Computed values

Within PBEsol+DMFT, a 2D slab of cobalt monoselenide (R-3m) (N = 2 layers) is found to have a largest long-lived d-shell local moment in the paramagnetic state of 0.337 μB, a largest unscreened (instantaneous) d-shell local moment of 1.528 μB and a quasiparticle mass enhancement of 1.620.

Within r²SCAN, Sc6AsP2Sb3 (C2/m) is found to have a N(E) within ~0.4 eV of EF of 0.194 states/eV per atom.